DFT results

Compound, Symmetry, Case, Method, Remark, Long-time d-shell moment in the paramagnet (maximum over sites) [μ_B], Maximum instantaneous local moment of a d shell [μ_B]
Co₂MnSn, "Fm-3m, No. 225", "Mg substituting for Sn (Mg_{Sn}), 1-in-8 replacement", PBEsol+DMFT, -, 3.566, 3.711
MgRu4FeGa2, P4/mmm, "Al substituting for Ga (14-fold site), 1 in 8", PBEsol+DMFT, not the ground state, 2.342, 2.646